{"formula": "NiInO₃", "sg": "Pnma", "case": "(121)-oriented surface", "xc": "r²SCAN", "work function Φ [eV]": 6.2}
{"formula": "Cu₁₃Si₂", "sg": "P1̄", "case": "(112̄)-oriented surface", "xc": "r²SCAN", "work function Φ [eV]": 4.9}